Within DFT-r2SCAN, orthorhombic ZnBe2O3 (No. 36) is found to have a shear modulus μ of 110 GPa and a Young modulus of 279 GPa.

Within DFT-r2SCAN, HfTiO4 (P2/c) is found to have a shear modulus μ of 68 GPa and a Young modulus of 179 GPa.

trigonal Hf4TlC2Bi3 (No. 164) was studied in DFT-r2SCAN, where its shear modulus μ equals 26 GPa and its Young modulus equals 67 GPa.

Lu8Zr7N6 (R3m) was studied in DFT-r2SCAN, where its shear modulus μ equals 64 GPa and its Young modulus equals 163 GPa.

Within DFT-r2SCAN, tetragonal Ca3MgTe4 (No. 139) is found to have a shear modulus μ of 27 GPa and a Young modulus of 66 GPa.

hexagonal Ba3Rh2O9 (No. 194) was studied in DFT-r2SCAN, where its shear modulus μ equals 27 GPa and its Young modulus equals 73 GPa.

Within DFT-r2SCAN, rhombohedral Cd3Hf5O13 (No. 148) is found to have a shear modulus μ of 67 GPa and a Young modulus of 178 GPa.

RuZn3 (P63/mmc) was studied in DFT-r2SCAN, where its shear modulus μ equals 55 GPa and its Young modulus equals 147 GPa.

Within DFT-r2SCAN, TiTaW2C4 (P-3m1) is found to have a shear modulus μ of 195 GPa and a Young modulus of 492 GPa.

Ti3P-type Ta3Si was studied in DFT-r2SCAN, where its shear modulus μ equals 96 GPa and its Young modulus equals 252 GPa.

MgTi4N5 (Immm) was studied in DFT-r2SCAN, where its shear modulus μ equals 201 GPa and its Young modulus equals 483 GPa.

Within DFT-r2SCAN, cubic Cu24Al7Pb (No. 225) is found to have a shear modulus μ of 35 GPa and a Young modulus of 97 GPa.

triclinic Li15CuNi4(PO4)8 (No. 1) was studied in r2SCAN+U, where its shear modulus μ equals 33 GPa and its Young modulus equals 85 GPa.

Within DFT-r2SCAN, P2O5 (P321) is found to have a shear modulus μ of 102 GPa and a Young modulus of 246 GPa. When P2O5 (amorphous) is measured, the shear modulus is 12.1 GPa and the Young's modulus is 31.1 GPa.

Within DFT-r2SCAN, monoclinic Co2GaGe (No. 4) is found to have a shear modulus μ of 100 GPa and a Young modulus of 251 GPa.

Within DFT-r2SCAN, orthorhombic ZnBeS2 (No. 31) is found to have a shear modulus μ of 48 GPa and a Young modulus of 121 GPa.

α-lithium boronitride was studied in DFT-r2SCAN, where its shear modulus μ equals 52 GPa and its Young modulus equals 126 GPa.

Within r2SCAN+rVV10, BaTe (R-3m) is found to have a shear modulus μ of 17 GPa and a Young modulus of 44 GPa.

Within DFT-r2SCAN, beta-Mg3As2 (P-3m1) is found to have a shear modulus μ of 26 GPa and a Young modulus of 69 GPa.

Within DFT-r2SCAN, Li2BaMg2SiTe2 (R-3m) is found to have a shear modulus μ of 27 GPa and a Young modulus of 65 GPa.

rhombohedral Sc2Hf2CN3 (No. 166) was studied in DFT-r2SCAN, where its shear modulus μ equals 187 GPa and its Young modulus equals 442 GPa.

monoclinic Y2MoO6 was studied in r2SCAN+U, where its shear modulus μ equals 57 GPa and its Young modulus equals 149 GPa.

Within DFT-r2SCAN, orthorhombic PdTlPb (No. 69) is found to have a shear modulus μ of 18 GPa and a Young modulus of 51 GPa.

tetragonal Y2TcRh5B2 (No. 139) was studied in DFT-r2SCAN, where its shear modulus μ equals 88 GPa and its Young modulus equals 229 GPa.